DFT results

When BaNi2As2 [C2/c] is calculated with r²SCAN, the mean Bader atomic volume of barium is 25.9 Å3, the mean Bader atomic volume of nickel is 14.1 Å3 and the mean Bader atomic volume of arsenic is 22.8 Å3.
We ran r2SCAN+rVV10 on BiSnSe [R3m] and found that its mean Bader atomic volume of bismuth is 34.5 Å3, its mean Bader atomic volume of tin is 27.0 Å3 and its mean Bader atomic volume of selenium is 31.8 Å3.
When BaCaZn2Ga2 [P-3m1] is calculated with r²SCAN, the mean Bader atomic volume of barium is 30.3 Å3, the mean Bader atomic volume of calcium is 13.4 Å3, the mean Bader atomic volume of zinc is 23.3 Å3 and the mean Bader atomic volume of gallium is 27.5 Å3.
We ran r²SCAN on Zn11Ga17Al [Cm] and found that its mean Bader atomic volume of zinc is 15.4 Å3, its mean Bader atomic volume of gallium is 17.9 Å3 and its mean Bader atomic volume of aluminum is 12.2 Å3.
When ScHfGa6 [P4/mmm] is calculated with r²SCAN, the mean Bader atomic volume of scandium is 11.1 Å3, the mean Bader atomic volume of hafnium is 15.0 Å3 and the mean Bader atomic volume of gallium is 18.1 Å3.
When LiY(BH4)4 [P-42m] is calculated with r2SCAN+rVV10, the mean Bader atomic volume of lithium is 3.6 Å3, the mean Bader atomic volume of yttrium is 13.8 Å3, the mean Bader atomic volume of boron is 4.0 Å3 and the mean Bader atomic volume of hydrogen is 10.9 Å3.
We ran r²SCAN on KCoHfSe3 [P21/m] and found that its mean Bader atomic volume of potassium is 21.4 Å3, its mean Bader atomic volume of cobalt is 13.6 Å3, its mean Bader atomic volume of hafnium is 13.3 Å3 and its mean Bader atomic volume of selenium is 32.7 Å3.
We ran r²SCAN on Sc5Zr [Cm] and found that its mean Bader atomic volume of scandium is 19.8 Å3 and its mean Bader atomic volume of zirconium is 45.7 Å3.